Calculated properties

HSE predicts that a Si dangling bond (backed by two Si and one Ge, a model of the Pb1 centre) with P in place of the Si near the interface of SiO2 on Si0.75Ge0.25(001) strained to Si (1.0 Å into the Si0.75Ge0.25 from interface 1) (remark: one site in one model; not checked against measurements) has a passivation reaction energy (negative if exothermic) exchanging atoms with black P and Si (Fermi level at mid-gap of Si0.75Ge0.25) of -1.51 eV.
r²SCAN predicts that a Si dangling bond (backed by three N) with P in place of the Si near the interface of SiO2 on Si3N4 (model 2) (in the amorphous Si3N4, 2.3 Å away from interface 1) (remark: one site in one model; not checked against measurements) has a passivation reaction energy (negative if exothermic) exchanging atoms with black P and Si (Fermi level at mid-gap of amorphous Si3N4) of 0.37 eV.
r²SCAN gives a Si dangling bond (backed by three N) with P in place of the Si near the interface of Si3N4 on the polar faces of Al0.25Ga0.75N (5.1 Å into the amorphous Si3N4 from interface 2, the N face, (000-1), of Al0.25Ga0.75N against Si3N4) (remark: one site in one model; not checked against measurements) a passivation reaction energy (negative if exothermic) exchanging atoms with black P and Si (Fermi level at mid-gap of Al0.25Ga0.75N) of -0.05 eV.